DFT results

Within AM05, the neutral Mg vacancy (4-fold site) in ordered Mg1.5Cd0.5SnO4 (space group C2/m, #12) (supercell size: 28 atoms) (remark: doubtful) is found to have a net magnetic moment of the simulation cell (spin only) of 0.489 Bohr magnetons and a maximum atom-resolved spin moment of 0.099 Bohr magnetons.
Sb substituting for Si (site 2 of 2) in α-SrSiO3 (space group C2/c) (1 in 6) was studied in TM, where its net magnetic moment of the simulation cell (spin only) equals 1 Bohr magnetons and its maximum atom-resolved spin moment equals 0.252 Bohr magnetons.